Simulation summary

compound & space group & theory & density of electronic states g(E) within roughly 0.4 eV on either side of the Fermi level [states/eV per atom] & energy relative to the composition-weighted average of ScPb and ZrPb in their Pnma forms [meV/atom] \\
\hline
Zr7ScPb8 & No. 8 & r2SCAN & 0.431 & -2.463 \\